Simulation summary

According to r²SCAN on HSE06 geometries, the Cu_Ga defect in wurtzite gallium(III) nitride [P6₃mc, No. 186] (charge -1, spin 1/2, about Cs symmetry, nucleus: Ga with 4 N at 1.92 to 1.97 Å, 3.14 Å from the atom with the most spin, mean of 2 alike) has a CQ(⁶⁹Ga) of -8.88 MHz and a ∫(ρ↑ − ρ↓) dV over the atom's Voronoi cell of 0.001 electrons.